V5Al3 (I4/mmm), (100) surface, 9.1 Å film by PBEsol => work function φ 4.51 eV
AuSb (Fm-3m), (110) surface, 6.0 Å film by r2SCAN (remark: doubtful) => work function φ 4.56 eV
Ru2LaSi2N (I4/mmm), (100) surface plane, 8.1-Å-thick slab by SCAN+rVV10 => work function φ 4.36 eV
Y6Bi5Te (C2/m), (010) surface, 19.8 Å film by r2SCAN => work function φ 3.67 eV